At the r2SCAN meta-GGA level, a Va_{P}^0 center (next to 1 Al and 3 In) in AlGa3In4P8 in Cm, No. 8 (vs. pure elements, 32 atoms/cell) (remark: doubtful) shows a formation energy of 2.9 eV.
At the DFT (PBEsol) level, Al8Si in I4/mmm, No. 139 shows a formation energy from the elements of 0.0 eV/atom.
According to DFT (PBEsol), a (100)-oriented surface of GaIn2AsSb2 in I-4m2, No. 119 (8.8 Å slab) has an electron affinity (EA) of 4.0 eV.
At the r2SCAN meta-GGA level, In2B2PAs3 in Cm, No. 8 shows a volume per atom of 20 Å³ per atom.
At the DFT (PBEsol) level, NbYb2AsO8 in I-4m2, No. 119 shows a hole eff. mass (directional harmonic avg.) of 5.018 m_e, an arithmetic mean of the Voigt and Reuss shear moduli of 54.18 GPa, a Young's modulus (Voigt–Reuss–Hill average) of 144.9 GPa, an ω_max(Γ) of the simulation cell of 917.7 1/cm, an energy of mixing ΔE_mix (reference states: YbNbO4 and YbAsO4, both in space group I41/amd) of 2.182 meV/atom and a ν_VRH of 0.338.
According to MS2, Al2MoNbTi in P-1, No. 2 has a near-Fermi-level density of states (DOS, window half-width ≈ 0.4 eV) of 0.715 states/eV per atom.
At the rMS-RPBEl level, a neutral B vacancy (3-fold site) in VB3 in C2/m (24-atom cell, V-rich) (remark: doubtful: it includes the strain energy of another functional's geometry) shows a formation energy of 1.8 eV.
According to r2SCAN meta-GGA, Na substituting for Ca in SrCaAg3 in Cmcm (1 in 6) has a lattice parameter a of 4.058 Å, a cell length b of 27.94 Å, a lattice parameter c of 4.691 Å, a mean dopant-site bond length (CN = 7) of 3.176 Å and an atomic volume change ΔΩ/Ω0 of -0.602 %.
According to r2SCAN+rVV10, a (101)-oriented surface of ZnNiTi4 in P4/mmm, No. 123 (11.4 Å slab) has a near-Fermi-level density of states (DOS, window half-width ≈ 0.2 eV) of 0.837 states/eV per atom.
According to r2SCAN+D3(BJ)-ATM, an isolated sheet of VMoS3Se in Pm, No. 6 (layer count 2) has a cleavage energy Ecl of 0.3 J/m².
According to HSEsol, a (10-10)-oriented surface of Li2TeF6 in P-31m, No. 162 (13.1 Å slab) (remark: doubtful: it includes the strain energy of another functional's geometry) has a surface formation energy of 0.3 J/m².
At the SevenNet-0 (machine-learned potential) level, CdZn3Mn3Sc2 in Cm, No. 8 shows a volume per atom of 16 Å³ per atom.
According to DFT (PBEsol), CFTS (Cu2FeSnS4) in P-42m, No. 111 has a near-Fermi-level density of states (DOS, window half-width ≈ 0.4 eV) of 0.401 states/eV per atom and a largest atomic spin magnetic moment of 3.047 Bohr magnetons.
At the PET-MAD-S 1.6 (machine-learned potential) level, Sc2S in P4/nmm, No. 129 shows a volume per atom of 20 Å³ per atom.
At the r2SCAN meta-GGA level, a Va_{Hf}^0 center (next to 12 Al, 1 Hf and 3 W) in Al8WHf3 in Cm, No. 8 (periodic cell with 36 atoms) shows a mean outward relaxation of the nearest neighbours around the defect of 0.027 Å and a maximum displacement of a host atom from its unrelaxed position of 0.189 Å.
According to HSE06 hybrid DFT, a Va_{S}^0 center (site 5 of 5) in SnPb2Mg2S5 in R3m, No. 160 (periodic cell with 30 atoms) has a mean outward relaxation of the nearest neighbours around the defect of 0.024 Å and a maximum displacement of a host atom from its unrelaxed position of 0.262 Å.
According to DFT (PBEsol), a (0001)-oriented surface of GaCo2Ge2 in P-3m1, No. 164 (4.7 Å slab) has a near-Fermi-level density of states (DOS, window half-width ≈ 0.2 eV) of 0.766 states/eV per atom.
At the HSE06 hybrid DFT level, an I_{Br}^0 center in a sheet of Bi2O2BrI (periodic cell with 24 atoms) (remark: doubtful) shows an IP of 7.0 eV.
According to HSE06 hybrid DFT, a (100)-oriented surface of magnesium acetylide (MgC2) in P42/mnm, No. 136 (15.7 Å slab) has a mean distance to the closest neighbouring atom of 1.553 Å, a z_max − z_min of the slab's atomic positions of 14.61 Å and a minimum nearest-neighbour distance of 1.242 Å.
At the HSEsol level, a (010)-oriented surface of Ga5InMg6 in C2/m, No. 12 (19.3 Å slab) shows an electron work function of 3.9 eV.
According to r2SCAN meta-GGA, a (11-20)-oriented surface of Sn2AuNi2 in P3m1, No. 156 (4.3 Å slab) has a mean distance to the closest neighbouring atom of 2.572 Å, a z_max − z_min of the slab's atomic positions of 2.695 Å and a minimum nearest-neighbour distance of 2.559 Å.
According to DFT (PBEsol), an O_{i}^0 center in Ga9Ir2Y3 in C2/m, No. 12 (vs. pure elements, 28 atoms/cell) has a formation energy of -2.2 eV.
At the DFT (PBEsol) level, S substituting for O (site 2 of 3) in BaSrRhO3 in C2/m (1 in 18) shows an energy of substitution of 2.2 eV.
At the vdW-DF2 level, SnGe2Se2Te in Cmc21, No. 36 shows an electron effective mass m* of 0.30 m_e.